BaRhGe$_3$ (space group I4mm)
functional: MS2
remark: doubtful: it includes the strain energy of another functional's geometry
ΔE$_f$: -0.60 eV per atom

In$_5$AlAs$_3$Bi$_3$ (space group P3m1)
functional: r2SCAN meta-GGA
ΔE$_f$: -0.19 eV per atom

NbTiAl (space group Imma)
functional: PET-OMat-S (machine-learned potential)
ΔE$_f$: -0.14 eV per atom

SrCoO$_6$Br (space group P312)
functional: HSE06 hybrid DFT
ΔE$_f$: -0.88 eV per atom

MgAuGaSe$_3$ (space group Cm)
functional: r2SCAN meta-GGA
ΔE$_f$: -0.72 eV per atom

ZnRh$_2$NiC (space group P4/mmm)
functional: HSE06 hybrid DFT
ΔE$_f$: -0.24 eV per atom

GaAlSb2 (space group Pmm2)
functional: vdW-DF2
remark: doubtful: it includes the strain energy of another functional's geometry
ΔE$_f$: -0.19 eV per atom

LiHfRhSi (space group F-43m)
functional: TM
ΔE$_f$: -0.80 eV per atom

YNi$_2$Si$_2$ (space group I4/mmm)
functional: PET-OMat-S (machine-learned potential)
ΔE$_f$: -0.86 eV per atom

ordered Rb$_{0.5}$K$_{0.5}$H (space group R3m)
functional: RPA@r²SCAN
ΔE$_f$: -0.26 eV per atom

Hf$_2$ZrSiO$_8$ (space group I-4)
functional: r2SCAN meta-GGA
ΔE$_f$: -3.56 eV per atom

ZrTiSb (space group P4/nmm)
functional: OFR2
remark: doubtful: it includes the strain energy of another functional's geometry
ΔE$_f$: -0.69 eV per atom

CaZnPN (space group P4/nmm)
functional: DFT-LDA
ΔE$_f$: -0.86 eV per atom

CsLi$_2$Sb (space group R-3m)
functional: AM05
ΔE$_f$: -0.53 eV per atom

TiGaB (space group P-6m2)
functional: HSE06 hybrid DFT
ΔE$_f$: -0.30 eV per atom

YCr$_2$SiP (space group I4mm)
functional: DFT-LDA
remark: not the ground state; doubtful: it includes the strain energy of another functional's geometry
ΔE$_f$: -0.61 eV per atom

Ti$_2$Se (space group P6$_3$/mmc)
functional: r²SCAN+SOC
ΔE$_f$: -0.82 eV per atom

InB$_4$P$_5$ (space group Imm2)
functional: HSE06 hybrid DFT
ΔE$_f$: -0.21 eV per atom

Y$_3$SbTe$_2$ (space group P-3m1)
functional: DFT (PBEsol)
ΔE$_f$: -1.35 eV per atom

Li$_2$CaLa$_3$Co$_3$Cu$_3$ (space group C2)
functional: r2SCAN meta-GGA
ΔE$_f$: 0.13 eV per atom

ordered SnS$_{0.25}$Se$_{0.5}$Te$_{0.25}$ (space group P2/m)
functional: r²SCAN+rVV10
ΔE$_f$: -0.38 eV per atom

Hf$_2$TaSe$_3$Te$_3$ (space group P3m1)
functional: r²SCAN+D3(BJ)
ΔE$_f$: -1.02 eV per atom

HfWTi2Si4 (space group Pmm2)
functional: MS-PBEl
remark: doubtful: it includes the strain energy of another functional's geometry
ΔE$_f$: -0.29 eV per atom

Ba$_2$Tl$_2$O$_5$ (space group Ima2)
functional: HSE06 hybrid DFT
ΔE$_f$: -1.57 eV per atom